{"compound": "gaseous Ir(C2H4)(NH2)2Cp", "method": "ωB97X-D3(BJ)", "permanent electric dipole moment (μ) [D]": 3.70}
{"compound": "gaseous Cu(Me-amd)2", "system": "name: bis(N,N'-dimethylacetamidinato)copper", "method": "ωB97M-V without VV10//ωB97X-D3(BJ)", "magnitude of the dipole moment [D]": 0.01}
{"compound": "gaseous Sc(C2H5)2Br", "method": "ωB97X-D3(BJ)", "permanent electric dipole moment (μ) [D]": 3.29}
{"compound": "gaseous Mo(SiH3NC(CH3)3)((CH3)3CN)(SiH3)Cl2", "method": "ωB97X-D3(BJ)", "permanent electric dipole moment (μ) [D]": 5.21}
{"compound": "gaseous IrH2Cl(PF3)3", "method": "ωB97X-D3(BJ)", "permanent electric dipole moment (μ) [D]": 3.34}
{"compound": "gaseous V(N(CH3)2)4", "method": "ωB97X-D3(BJ)", "permanent electric dipole moment (μ) [D]": 0.00}
{"compound": "gaseous Zn(C18H24N3)2 (C18H24N3 has SMILES CC(C)(C)c1cccc([N-]c2cccc(C(C)(C)C)n2)n1)", "system": "from the crystal with space group P21, 4 formula units per primitive cell", "method": "rev-vdW-DF2", "net dipole moment [D]": 1.86, "d_avg(Zn–N) [Å]": 2.036}
{"compound": "gaseous Nb(iPr)F4", "system": "name: tetrafluoro(isopropyl)niobium", "method": "ωB97M-V without VV10//ωB97X-D3(BJ)", "magnitude of the dipole moment [D]": 2.50}
{"compound": "gaseous Sb(N(CH3)2)2(SiH3)", "method": "ωB97X-D3(BJ)", "permanent electric dipole moment (μ) [D]": 1.15}
{"compound": "gaseous GaC12H31O2Si2, the monomer of Ga2(C6H15OSi)4H2 (C6H15OSi has SMILES CC(C)(C)[Si](C)(C)[O-])", "system": "from the crystal with space group Pbcn, 4 formula units per primitive cell, hypothetical packing copied from the Al analogue", "method": "rev-vdW-DF2", "net dipole moment [D]": 1.15}
{"compound": "isolated Lu⁰–Hg⁰ atom pair", "system": "lowest-energy state found, μ > 0 for Hg(δ+) polarity", "method": "scalar-relativistic r2SCAN", "electric dipole moment at an internuclear distance of 1 Å [D]": -1.02, "electric dipole moment at an internuclear distance of 1.1 Å [D]": -1.49, "electric dipole moment at an internuclear distance of 1.2 Å [D]": -2.09, "electric dipole moment at an internuclear distance of 1.3 Å [D]": -2.71, "electric dipole moment at an internuclear distance of 1.4 Å [D]": -3.27, "electric dipole moment at an internuclear distance of 1.5 Å [D]": -3.74}
{"compound": "gaseous TaH2Cp2F", "method": "ωB97X-D3(BJ)", "permanent electric dipole moment (μ) [D]": 3.95}
{"compound": "gaseous Rh(CH3S)Cl2", "method": "ωB97X-D3(BJ)", "permanent electric dipole moment (μ) [D]": 3.13}
{"compound": "gaseous [RhCl(CO)2]2", "method": "PBE0-D3(BJ)", "magnitude of the dipole moment [D]": 0.76}
{"compound": "gaseous Li2(C11H26N3)2 (C11H26N3 has SMILES CN(C)CCN(C)CC[N-]C(C)(C)C)", "system": "from the crystal with space group P21/c, 4 formula units per primitive cell, an ordered model of a disordered crystal", "method": "rev-vdW-DF2", "net dipole moment [D]": 0.57, "mean ligand-bridged Li–Li distance [Å]": 2.414, "d_avg(Li–N) [Å]": 2.066}
{"compound": "gaseous IrH(C2H4)(acac)I", "system": "acac: acetylacetonate", "method": "ωB97X-D3(BJ)", "permanent electric dipole moment (μ) [D]": 6.45}
{"compound": "gaseous Si(CH3)2(N(CH3)2)(OH)", "method": "ωB97X-D3(BJ)", "permanent electric dipole moment (μ) [D]": 1.50}
{"compound": "gaseous Al(CH3C(O)O)F2", "method": "ωB97X-D3(BJ)", "permanent electric dipole moment (μ) [D]": 4.82}
{"compound": "gaseous Os(C16H20) (C16H20 has SMILES CC(C)(c1ccc[cH-]1)C(C)(C)c1ccc[cH-]1)", "system": "from the crystal with space group P21/c, 12 formula units per primitive cell, hypothetical packing copied from the Ru analogue", "method": "rev-vdW-DF2", "net dipole moment [D]": 1.55, "d_avg(Os–C) [Å]": 2.182}